Computed values

- SiO$_{2}$(101) (α-cristobalite, 4.9 single silanols/nm²), band of the O-H stretch of OH bonded to Ru (one mode per cell) at the reacting site after the step O-Ru(C5H5)(CO)2* + H2O → O-Ru(OH)(CO)2* + CpH (earlier: RuCpEt(CO)2 binds at O-H and loses Et as C2H6), simulation cell of 1.6 nm²: r2SCAN+rVV10 (remark: such values missed their lab check in r2SCAN+rVV10; the product may have lower forms) harm. freq. 3814 cm-1, anharmonic wavenumber ν̃_anh (Morse approximation) 3625 cm-1, harmonic vibrational frequency upon H-to-D isotopic substitution 2778 cm-1